{"compound": "InAl5N6", "space_group": "Cm", "system": "+1.2% biaxial strain in the (100) plane", "method": "DFT-PBEsol", "effective mass of electrons [mₑ]": 0.27}
{"compound": "LiS3Sb", "space_group": "No. 161", "method": "DFT-PBEsol", "effective mass of electrons [mₑ]": 0.53}
{"compound": "AlCu2GaO4", "space_group": "No. 164", "system": "-3% biaxial strain in the (0001) plane", "method": "WC", "effective mass of electrons [mₑ]": 0.52}
{"compound": "zinc-blende germanium carbide", "system": "-2.25% biaxial strain in the (110) plane, other dimensions held", "method": "WC", "effective mass of electrons [mₑ]": 0.32}
{"compound": "CsCl-type CsBr", "space_group": "Pm-3m", "system": "at 2 GPa", "method": "PBE+D3(BJ)", "effective mass of electrons [mₑ]": 0.52}
{"compound": "wurtz-stannite CdLi2S4Sn", "method": "DFT-r2SCAN", "effective mass of electrons [mₑ]": 0.29}
{"compound": "BaCaO6Sn2", "space_group": "No. 123", "system": "on the lattice of SrCaSn2O6", "method": "DFT-PBE", "effective mass of electrons [mₑ]": 0.19}
{"compound": "ordered MgS0.8Se0.2", "space_group": "No. 160", "method": "r2SCAN+D4", "effective mass of electrons [mₑ]": 0.27}
{"compound": "F3Li2Na", "space_group": "No. 139", "system": "+2% uniaxial strain along [001]", "method": "DFT-PBEsol", "effective mass of electrons [mₑ]": 0.71}
{"compound": "In2N4ScY", "space_group": "No. 166", "system": "R-3m order with 33% unlike pairs", "method": "DFT (LDA)", "effective mass of electrons [mₑ]": 0.36}
{"compound": "InN6Sc5", "space_group": "No. 12", "system": "+3% biaxial strain in the (001) plane", "method": "DFT (LDA)", "remark": "doubtful: the k-points may have missed a band edge, or a crossing of bands", "effective mass of electrons [mₑ]": 0.43}
{"compound": "CrNaSSe", "space_group": "No. 160", "method": "DFT-PBE", "effective mass of electrons [mₑ]": 0.44}
{"compound": "AlGa2InSe4", "space_group": "No. 156", "system": "+2% biaxial strain in the (0001) plane, other dimensions held", "method": "PBE+D4", "effective mass of electrons [mₑ]": 0.10}
{"compound": "cadmium metastannate", "space_group": "No. 12", "method": "DFT (LDA)", "effective mass of electrons [mₑ]": 0.19}
{"compound": "α-beryllium chloride", "space_group": "No. 72", "system": "+2% biaxial strain in the (100) plane, other dimensions held", "method": "GLLB-SC", "effective mass of electrons [mₑ]": 0.71}
{"compound": "ordered Sc0.5In0.5N", "space_group": "No. 123", "system": "-0.5% uniaxial strain along [110]", "method": "LAK", "effective mass of electrons [mₑ]": 0.15}